Calculated properties

DD-r2SCANH gives NiPS (P21/c) an excess of the least direct gap over the band gap by DD-r2SCANH of 0.26 eV.
r2SCAN+D4 predicts that LiAsO3 (C2/c) has an energy of formation of -1.73 eV/atom.
HSE gives Ca3GaAs3 (Cmce) a calculated band gap of 1.04 eV.
r²SCAN predicts that K3Mo6O16 (Pmma) has an energy of formation of -2.10 eV/atom.